Simulation summary

We ran r2SCAN with HSE06 band edges on P on O's site in monoclinic HfO2 (space group P21/c) (on the 4e site with 3 Hf + 1 O neighbours at a mean 2.19 Å) (remark: a charge may not be stable; this method missed its lab check) and found that its minimum stable charge state is -3 e.
We ran HSE06 hybrid DFT on substitutional tin on the aluminum site in ordered In₀.₅Al₀.₅P (space group P-4m2, tetragonal) (remark: a lower state may be missing; a charge may not be stable; a further charge may be stable; this method missed its lab check) and found that its minimum stable charge state is -1 e.
We ran DD-RSH-CAM on interstitial platinum in ordered In₀.₂₅Al₀.₇₅P (space group P-43m, cubic) (an ordered alloy) (remark: a lower state may be missing; this method missed its lab check) and found that its minimum stable charge state is 0.00 e.
We ran HSE06 hybrid DFT on interstitial iron in C-type dysprosium oxide (remark: a lower state may be missing; a charge may not be stable; this method missed its lab check) and found that its minimum stable charge state is -1 e.
When substitutional platinum on the aluminum site in ordered In₀.₇₅Al₀.₂₅As (space group P-43m, cubic) (an ordered alloy) is calculated with HSE06 hybrid DFT, the minimum stable charge state is -1 e.
We ran HSE06 hybrid DFT on substitutional antimony on the cadmium site in ordered Mg₀.₇₅Cd₀.₂₅Te (space group P-43m, cubic) (an ordered alloy) and found that its minimum stable charge state is -1 e.
We ran HSE06 hybrid DFT on substitutional platinum on the aluminum site in corundum (alumina) and found that its minimum stable charge state is -5 e.
We ran HSE06 hybrid DFT on substitutional rhenium on the calcium site in calcium fluoride (space group Fm-3m, cubic) (remark: a charge may not be stable; a further charge may be stable) and found that its minimum stable charge state is -4 e.
We ran HSE06 hybrid DFT on substitutional tungsten on the gallium site in ordered Ga₀.₅Al₀.₅Sb (space group P-4m2, tetragonal) (an ordered alloy) (remark: a charge may not be stable) and found that its minimum stable charge state is -1 e.
When substitutional cobalt on the hafnium site in ordered Hf₀.₅Zr₀.₅O₂ (space group P-1, triclinic) (an ordered alloy) is calculated with r2SCAN with HSE06 band edges (remark: a charge may not be stable; the carriers may be the host's own; a further charge may be stable; this method missed its lab check), the minimum stable charge state is -3 e.
When Pd on Sc's site in ScAl7N8 (space group Cm) (an ordered alloy) is calculated with r2SCAN with HSE06 band edges, the minimum stable charge state is -3 e.
When substitutional gold on the boron site in c-boron phosphide is calculated with r2SCAN with HSE06 band edges, the minimum stable charge state is -1 e.